- elemental silicon, substitutional Te next to substitutional In (Te_Si–In_Si), charge 0, spin 1/2, about C3v symmetry, nucleus: Te with 3 Si at 2.60 to 2.61 Å and 1 In at 2.85 Å, part of the defect, 2.6 Å from the atom with the most spin: PBEsol on HSE06 geometries (remark: the cell is far too small for this state; the isotropic part lacks core polarization; in a test radical the isotropic part was over 25% off the all-electron value) A_iso(¹²⁵Te) -1807 MHz, anisotropic ¹²⁵Te hyperfine constant b (A∥ = a + 2b) -16.1 MHz